First-principles data

Calculations on orthorhombic yttrium platinum silicide (Y2Pt3Si) in Cmce, no. 64 with r2SCAN yield a formation energy of -1.25 eV/atom.

With r2SCAN, we obtain for Rb2Hg3O4 in Ibam a formation energy of -0.78 eV/atom.

Calculations on tetragonal thorium manganese phosphide (ThMn4P2) in P42/mnm, no. 136 with r2SCAN+rVV10 yield a formation energy of -0.72 eV/atom.

With r2SCAN, we obtain for tetragonal LiMgCu intermetallic in I4mm, no. 107 a formation energy of 0.00 eV/atom.

With r2SCAN, we obtain for tetragonal lithium cobalt arsenide (LiCoAs) in P4/nmm, no. 129 a formation energy of -0.47 eV/atom.

With r2SCAN, we obtain for monoclinic YHf4TaGa4 intermetallic in Pm, no. 6 a formation energy of -0.44 eV/atom.

Calculations on rhombohedral HgSi2Cl6 in R-3, no. 148 with r2SCAN+D4 yield a formation energy of -1.18 eV/atom.

Calculations on SrCaLaI7 in C2/m with r2SCAN+rVV10 yield a formation energy of -1.75 eV/atom.

With r2SCAN+rVV10, we obtain for orthorhombic lead zinc fluoride (Pb2ZnF6) in Cmce, no. 64 a formation energy of -2.62 eV/atom.

Calculations on ZnWTeO6 in I222 with r2SCAN yield a formation energy of -1.71 eV/atom.

With r2SCAN, we obtain for rhombohedral Ca2Au6Zn11 intermetallic in R-3m, no. 166 a formation energy of -0.35 eV/atom.

Calculations on rhombohedral calcium bromide (CaBr2) in R-3m, no. 166 with r2SCAN+rVV10 yield a formation energy of -2.30 eV/atom. Measurements on CaBr2 (Pnnm) find a formation enthalpy of -682.8 kJ/mol.

With r2SCAN, we obtain for hexagonal Zr2Ti6Ta intermetallic in P6/mmm, no. 191 a formation energy of 0.07 eV/atom.

Calculations on cubic magnesium manganese nitride (Mg3MnN) in Pm-3m, no. 221 with r2SCAN yield a formation energy of -0.18 eV/atom.

Calculations on tetragonal FeNiBe2 intermetallic in P4/mmm, no. 123 with r2SCAN yield a formation energy of -0.28 eV/atom.

With r2SCAN+rVV10, we obtain for trigonal AsSeI in P3m1, no. 156 a formation energy of -0.15 eV/atom.

Calculations on BeMnAlO4 in P21/c with r2SCAN+U yield a formation energy of -2.81 eV/atom.

With r2SCAN, we obtain for orthorhombic sodium osmium oxide (NaOsO3) in Pnna, no. 52 a formation energy of -1.43 eV/atom.

Calculations on YMnNi in C2/m with r2SCAN yield a formation energy of -0.27 eV/atom.

With PBEsol, we obtain for rhombohedral iron gallium fluoride (Fe3GaF12) in R-3c, no. 167 a formation energy of -2.25 eV/atom.

Calculations on monoclinic LuMoO4(OH) in P21/c, no. 14 with r2SCAN yield a formation energy of -2.56 eV/atom.

Calculations on orthorhombic GdCu2 intermetallic in Imma, no. 74 with PBE yield a formation energy of -0.25 eV/atom.

With r2SCAN, we obtain for hexagonal rubidium sodium telluride (RbNaTe) in P63/mmc, no. 194 a formation energy of -1.17 eV/atom.

Calculations on orthorhombic potassium copper iron selenide (KCuFeSe2) in Cccm, no. 66 with r2SCAN yield a formation energy of -0.73 eV/atom.

Calculations on hexagonal BaGa(BO3)F2 in P63/m, no. 176 with r2SCAN+rVV10 yield a formation energy of -3.11 eV/atom.

With r2SCAN+rVV10, we obtain for monoclinic cesium tin selenide (Cs2Sn2Se5) in C2, no. 5 a formation energy of -0.87 eV/atom.

Calculations on orthorhombic Fe3O2Br5 in Cmcm, no. 63 with r2SCAN+U+rVV10 yield a formation energy of -0.84 eV/atom.

Calculations on hexagonal MnCoSn intermetallic in P63/mmc, no. 194 with PBE yield a formation energy of 0.06 eV/atom.

With r2SCAN, we obtain for HfZrNi2P2 in P-3m1 a formation energy of -1.20 eV/atom.

With r2SCAN, we obtain for cubic GdMg5 intermetallic in F-43m, no. 216 a formation energy of 0.00 eV/atom.

Calculations on tetragonal rubidium manganese gallium oxide (Rb2MnGaO4) in I-4, no. 82 with PBE yield a formation energy of -1.65 eV/atom.

With r2SCAN, we obtain for Ba3N2 in P-3m1 a formation energy of -0.54 eV/atom. Experimentally, Ba3N2 (phase not stated) has a formation enthalpy of -86.9 kcal/mol (298 K).